{"formula": "MgHfWO6", "sg": "#102", "xc": "DFT (r2SCAN)", "Mg root mean square displacement (1D RMSD) at 0 K [Å]": 0.051, "Hf root mean square displacement (1D RMSD) at 0 K [Å]": 0.030, "W root mean square displacement (1D RMSD) at 0 K [Å]": 0.027, "O root mean square displacement (1D RMSD) at 0 K [Å]": 0.054}
{"formula": "CoPt", "sg": "Pmma", "xc": "DFT (PBEsol)", "Drude plasma energy ħω_p in the majority-spin channel [eV]": 5.0, "density of states at the Fermi energy in the majority spin channel [per eV per atom]": 0.23, "λep for majority-spin carriers": 0.18, "majority-spin transport electron-phonon coupling constant": 0.15, "minority-spin plasma energy [eV]": 3.8, "minority-spin electronic density of states N_↓(EF) [per eV per atom]": 0.86}
{"formula": "Sr2GeO4", "sg": "#62", "xc": "DFT (r2SCAN)", "shortest Ge–O bond length [Å]": 1.73, "shortest Sr–O bond length [Å]": 2.34}
{"formula": "Ca2Ta2O7", "sg": "#12", "case": "free carriers (electrons)", "xc": "HSE06 with spin–orbit coupling", "thermopower S with 1e+18 carriers/cm³ at 900 K [uV/K]": -804, "thermopower S with 1e+19 carriers/cm³ at 900 K [uV/K]": -606, "thermopower S with 1e+20 carriers/cm³ at 900 K [uV/K]": -407, "thermopower S with 1e+21 carriers/cm³ at 900 K [uV/K]": -205}
{"formula": "TiPt8", "sg": "I4/mmm", "case": "at 600 K", "xc": "DFT (r2SCAN)", "median heat-carrier MFP [nm]": 6.9, "median vg (heat carriers) [km/s]": 1.8, "median phonon scattering time for heat-carrying modes [ps]": 3.2}
{"formula": "AgMgCo2F8", "sg": "#38", "xc": "r2SCAN+U", "remark": "may be too low, without LO-TO splitting", "ω_max [1/cm]": 532}
{"formula": "La3CuSiSe7", "sg": "#173", "xc": "r2SCAN+rVV10 and r2SCAN", "maximum squared thickness-shear coupling factor [%]": 3.7, "maximum effective transverse piezoelectric coefficient e31,f [C m⁻²]": 0.61, "(e31,f²/ε)_max [GPa]": 2.7}
{"formula": "Co2InSnO6", "sg": "#146", "case": "at 300 K", "xc": "r2SCAN+U", "100 × F_cubic/F_harmonic at classical thermal displacements": 15, "percentage contribution of four-phonon processes to the scattering of heat-carrying phonons": 4, "Wigner coherence term as a percentage of total κL": 1}
{"formula": "BaCu2P4", "sg": "#70", "case": "p-type transport", "xc": "r2SCAN with spin–orbit coupling", "remark": "The undoped crystal's own electrons and holes change the coefficient by 10 μV/K or more up to 10²¹ per cm³ at 300 K, up to 10²¹ at 600 K and up to 10²¹ at 900 K, and the second set's often at heavier doping and lower temperature too. Those values, of which some even have their sign reversed, hang on the overlap, and on giving electrons and holes the same relaxation time. r2SCAN can close a real gap. HSE06 gives these bands no gap", "thermopower S with 1e+18 carriers/cm³ at 900 K [uV/K]": 1, "thermopower S with 1e+19 carriers/cm³ at 900 K [uV/K]": 2, "thermopower S with 1e+20 carriers/cm³ at 900 K [uV/K]": 6, "thermopower S with 1e+21 carriers/cm³ at 900 K [uV/K]": 32}
{"formula": "HgCd3S4", "sg": "#31", "xc": "r2SCAN and r2SCAN+rVV10", "largest ωLO among the polar modes [1/cm]": 300}
{"formula": "NiPSe3", "sg": "C2/m", "case": "at 300 K", "xc": "r2SCAN+rVV10", "100 × F_cubic/F_harmonic at classical thermal displacements": 16, "percentage contribution of four-phonon processes to the scattering of heat-carrying phonons": 6, "Wigner coherence term as a percentage of total κL": 2}
{"formula": "Ge-III", "case": "at 600 K", "xc": "DFT (r2SCAN)", "phonon frequency below which 50% of the heat is carried for a grain size of 100 nm [1/cm]": 59, "phonon frequency below which 90% of the heat is carried for a grain size of 100 nm [1/cm]": 132}